First-principles data

| formula | space group | system | method | remark | 3D migration energy barrier Em without zero-point correction [eV] | migration energy Em for three-dimensional diffusion including r2SCAN ZPE [eV] |
|---|---|---|---|---|---|---|
| scandium trialuminide | Pm-3m | migration of the P interstitial | RPBE on rescaled r²SCAN geometries | not checked against measurements | 1.55 | 1.55 |